Simulation summary

| Compound | Space group | Theory | Result |
|---|---|---|---|
| La4Bi2PN2 | C2/m | r2SCAN+rVV10 | mean interband ε2 from 800 to 2500 nm 4.2 |
| Sr3Ca2Pd2 | C2/m | r2SCAN meta-GGA | states at the Fermi level 0.43 per eV per atom |
| monoclinic Ba2Zn2AsPO | Cm, No. 8 | r2SCAN shifted to the HSE06 gap | refractive index at 589 nm (nearly perpendicular to the bc plane) 2.98; refractive index at 589 nm (at 3° from c) 3.35; refractive index at 589 nm (along b) 3.38 |
| tetragonal PbAm2O2 | I4/mmm, No. 139 | r2SCAN meta-GGA | field gradient Vzz (Pb) -49.4 ×10²¹ V/m²; field gradient's asymmetry (Pb) 0.00; field gradient Vzz (O) -0.40 ×10²¹ V/m²; field gradient's asymmetry (O) 0.00; quadrupole coupling size (O) 0.249 MHz; highest NQR line (O) 0.075 MHz |
| triclinic Tl3(SeH)4 | P-1, No. 2 | r2SCAN+rVV10 | electrons per atom (filled shells, Tl 6s) 1.8; band centre from the Fermi level (filled shells, Tl 6s) -4.88 eV; electrons per atom (filled shells, Tl 6p) 1.1; electrons per atom (filled shells, H 1s) 0.6; band centre from the Fermi level (filled shells, H 1s) -5.20 eV; electrons per atom (filled shells, Se 4p) 4.4 |
| Mg30FeCrO32 | Pmmm | HSE06 hybrid DFT | sizes of the largest moments within atomic spheres (Fe) 3.43 μB; sizes of the largest moments within atomic spheres (Cr) 3.15 μB |
| monoclinic WICl3 | C2/c, No. 15 | HSE06 hybrid DFT | theoretical band gap 1.13 eV |
| rhombohedral BaCaPdAu | R3m, No. 160 | r2SCAN meta-GGA | mean Bader basin volume (Ba) 29.7 Å³; mean Bader basin volume (Ca) 15.3 Å³; mean Bader basin volume (Pd) 34.5 Å³; mean Bader basin volume (Au) 36.3 Å³ |
| hexagonal Au7Al3 | P6_3mc, No. 186 | r2SCAN meta-GGA | mean Bader charge (Au) -0.84 e; mean Bader charge (Al) 1.97 e |
| orthorhombic CaPtZn | Pnma, No. 62 | r2SCAN meta-GGA | states at Fermi level with spin-orbit coupling 0.34 per eV per atom; cohesive energy with spin-orbit coupling 3.73 eV/atom |
| monoclinic Ca2AgZn3 | Cm, No. 8 | r2SCAN meta-GGA | unscreened plasma energy of free electrons 4.29 eV; least unscreened plasma energy over polarisations 3.79 eV; lowest plasmon 11.09 eV; plasmonic quality −ε1/ε2 at 633 nm 0.71; sunlight absorbed by an opaque piece 30 %; daylight through a 10 nm film 28 % |
| triclinic TiVO3 | P1, No. 1 | r2SCAN+U | volume 10.4 Å³/atom |